Simulation summary

When Ga-site Zn (site 1 of 4) in Mg2Ga9Al (P4/mmm) (on 1 of 18 sublattice sites) is calculated with GGA-PBEsol, the density of states within about 0.4 eV of the Fermi level is 0.366 states/eV per atom.
When I substituting for Te (site 4 of 5) in HfSeTe (Cm) (1 in 10) is calculated with rVV10, the density of states within about 0.4 eV of the Fermi level is 0.282 states/eV per atom.
We ran AM05 on ZrNbMo (Imma) and found that its density of states within about 0.4 eV of the Fermi level is 1.054 states/eV per atom.
We ran GGA-PBEsol on Sr2Rh2Ga3 (C2/m) and found that its density of states within about 0.4 eV of the Fermi level is 0.447 states/eV per atom.